Simulation summary

| crystal | system | functional | remark | result |
|---|---|---|---|---|
| O vacancy near the interface of HfO2/SiO2 on Si(001) (model 2) | 0.5 Å into the Si from interface 1, the upper (001) face of Si against SiO2, total charge 0, reaction: Si-Si + H2O → Si-OH + H-Si | r2SCAN | one path at one site in one model; not checked against measurements | energy of the reaction-path starting point relative to the neutral site and H2O at infinite separation -0.46 eV; transition-state energy, E_TS, with the bare neutral site and H2O in the gas phase as the energy zero 0.95 eV; final-state energy on the reaction path, measured from the unreacted neutral site and isolated H2O -0.73 eV |
| vacant O site near the boundary between HfO2/SiO2 and a Si0.5Ge0.5(001) layer constrained to the in-plane Si lattice constant | 1.1 Å into the amorphous SiO2 from interface 1, the upper (001) face of Si0.5Ge0.5 against SiO2, total charge 0, reaction: Si-Si + H2O → Si-OH + H-Si | RPBE | one path at one site in one model; may include a change elsewhere in the stack; not checked against measurements | energy of the reaction-path starting point relative to the neutral site and H2O at infinite separation 0.23 eV; transition-state energy, E_TS, with the bare neutral site and H2O in the gas phase as the energy zero 1.16 eV; final-state energy on the reaction path, measured from the unreacted neutral site and isolated H2O -1.04 eV |
| near-interface V_O, SiO2 on the polar faces of Al0.25Ga0.75N | 3.0 Å into the amorphous SiO2 from interface 1, the metal face, (0001), of Al0.25Ga0.75N against SiO2, total charge 0, reaction: Si-Si + H2O → Si-OH + H-Si | HISS | one path at one site in one model; the molecule starts bonded to another atom; may include a change elsewhere in the stack; not checked against measurements | energy of the reaction-path starting point relative to the neutral site and H2O at infinite separation -1.42 eV |